{"compound": "ferroelectric orthorhombic ZrO2", "system": "interstitial sodium", "method": "r2SCAN", "net atomic charge of Na from Bader analysis, defect charge state +1 [e]": 0.81}
{"compound": "dissociative electron attachment to gas-phase MoF2Cl4 yielding MoF2Cl3⁻ + Cl", "method": "ωB97M-V//ωB97X-D3(BJ)", "remark": "not checked against measurements; far from the other functionals", "thermochemical onset at 0 K [eV]": -2.98}
{"compound": "the gas-phase ion-pair formation e⁻ + Pt(PMe3) → Pt⁻ + PMe3⁺ + e⁻", "method": "r²SCAN-D4//ωB97X-D3(BJ)", "remark": "not checked against measurements; includes a large, rough spin-orbit shift", "thermochemical onset at 0 K [eV]": 8.94}
{"compound": "amorphous Al2O3 with 7.2 OH per nm²", "system": "(cyclopentadienyl)trimethoxohafnium adsorbed, 1.11 nm² cell", "method": "transition-state theory on rev-vdW-DF2//r²SCAN+rVV10", "remark": "not checked against measurements; one patch of a glass that a learned potential made; the slab has a lower form", "E_a(molecular desorption, 250 °C) in the Arrhenius rate law [eV]": 1.51, "log10(k_des/s⁻¹) for molecular desorption at 150 °C": 4.7, "log10(k_des/s⁻¹) for molecular desorption at 250 °C": 8.2, "log10(k_des/s⁻¹) for molecular desorption at 350 °C": 10.5, "log10(k_des/s⁻¹) for molecular desorption at 450 °C": 12.2}
{"compound": "an isolated pair of neutral P and Sr atoms", "system": "lowest electronic state found, spin-unrestricted", "method": "scalar-relativistic r²SCAN", "2M_S at R = 0.2 Å": 1, "2M_S at R = 0.25 Å": 1, "2M_S at R = 0.3 Å": 1, "2M_S at R = 0.35 Å": 1, "2M_S at R = 0.4 Å": 1, "2M_S at R = 0.45 Å": 1}
{"compound": "amorphous oxide with a metal composition of In:Ga:Zn = 1:3:6", "system": "O atom (bonded to 1 In and 3 Zn; 3.85 Å from the defect) at an O vacancy (charge +2; the missing O was bonded to 1 In and 3 Zn; nearest metals Zn at 2.2 Å, In at 2.4 Å, Zn at 2.8 Å, Ga at 3.0 Å and Zn at 3.0 Å)", "method": "r2SCAN", "remark": "such values missed their lab check; a learned potential made the glass", "oxygen-17 quadrupolar coupling C_Q [MHz]": -1.88, "quadrupolar asymmetry": 0.30}
{"compound": "the reaction Rh(CH3CH(CH2)CH3)(PF3)2* → Rh(PF3)2* + CH3CH(CH2)CH3* on Al/Rh-terminated RhAl(110)", "method": "r²SCAN+rVV10//rev-vdW-DF2", "remark": "this method puts whole depositions too far uphill", "reaction energy with each species adsorbed separately [eV]": -0.44}
{"compound": "the reaction Al(CH2CHCH2)(C2H5)2* → Al(CH2CHCH2)(C2H5)* + C2H5* on Al/Ni-terminated NiAl(110)", "method": "RPBE//rev-vdW-DF2", "remark": "the reactant is unbound in this method, so this means little", "activation energy from the adsorbed reactant [eV]": 0.42}
{"compound": "polar orthorhombic (Pca21) HfO2 with Ta on 6.25% of the cation sites and N on 3.12% of the anion sites", "system": "stress-free, one quasi-random Hf30Ta2O62N2 cell, uniform polarization reversal through the tetragonal structure", "method": "r²SCAN+rVV10", "remark": "this method missed its lab check; the tetragonal structure is distorted; real films switch at far lower fields", "homogeneous-switching coercive field from the path's steepest slope, forward [MV/cm]": 17.7, "intrinsic switching field from the maximum slope of the energy path, backward [MV/cm]": 21.0}
{"compound": "single Re atom on freestanding pristine monolayer 1T-TiS2", "method": "RPBE on r²SCAN+rVV10 geometries", "remark": "not checked against measurements; a trap on the path costs more to leave", "ΔE‡ for passage through the sheet, relative to the landing site [eV]": 0.65}
{"compound": "polar orthorhombic (Pca21) HfO2 with Sc on 12.5% of the cation sites and compensating vacancies on 3.12% of the O sites", "system": "(001)-oriented film at -2% biaxial strain, single Hf28Sc4O62 special quasirandom structure", "method": "PBEsol", "remark": "not checked against measurements", "cell parameter a [Å]": 5.098, "cell parameter b [Å]": 4.927, "unit-cell parameter c [Å]": 5.121}
{"compound": "gaseous Fe(CO)4(PH3)", "system": "name: tetracarbonyl(phosphine)iron", "method": "ωB97X-D3(BJ)", "iron–carbon distance (centre to ligand) [Å]": 1.795, "interatomic distance d(Fe-P) [Å]": 2.196, "C-Fe-C bond angle (min.) [°]": 91, "largest ∠C–Fe–C [°]": 120, "smallest angle between Fe–C and Fe–P bonds at the same Fe atom [°]": 89, "largest ∠C–Fe–P [°]": 180}
{"compound": "gas-phase electron-impact dissociative ionization e + Ir(O2CH)2 → Ir(O2CH)⁺ + O2CH + 2e", "method": "r²SCAN-D4//ωB97X-D3(BJ)", "remark": "not checked against measurements", "thermochemical onset at 0 K [eV]": 13.02}
{"compound": "180° domain boundary on (21-30) in wurtzite ZnO", "system": "kinked IDB*, kink spacing 2½ cells, migrating by kink motion", "method": "HSE06 on r²SCAN+rVV10 geometries", "remark": "not checked against measurements", "σ_DW [mJ/m²]": 163.4, "Peierls energy barrier for one-step translation of the whole domain wall [mJ/m²]": 86.8}
{"compound": "adsorbed methanol on the bare (110) surface of molybdenum", "system": "intact molecule, surface coverage 0.89 nm^-2", "method": "rev-vdW-DF2", "remark": "at best metastable, as a reacted form is lower in r2SCAN+rVV10", "length of the shortest adsorbate-to-surface O-Mo bond [Å]": 2.26}
{"compound": "cleavage of the Ge–H bond in the germanium cluster model Ge(GeH3)F2–H by HF in aqueous solution", "system": "with 3 extra explicit water molecules and 1 M etchant, via an associative route", "method": "r²SCAN-D4/SMD//B3LYP-D4", "remark": "this method missed its lab check", "Gibbs free energy of the reactant complex relative to the separated reactants at 25 °C [kJ/mol]": 24.7, "G(TS1) − G(separated reactants) for Ge–F bond formation with H transfer at 25 °C [kJ/mol]": 22.4, "free energy of the adduct intermediate relative to the isolated reactants at 25 °C [kJ/mol]": 20.9, "relative Gibbs energy of TS2 (Ge-H cleavage and H transfer, 25 °C, separated reactants = 0) [kJ/mol]": 90.8, "Gibbs free energy of the product complex relative to the separated reactants at 25 °C [kJ/mol]": -11.1}